Calculated properties

Crystal  Space group  Theory  Compression modulus [GPa]
Ag2GeTe3  Cmc21  MACE-MPA-0 (machine-learned potential)  33
Fe-Pt-Co compound Fe2Pt3Co  C2/m  EAM (force field)  220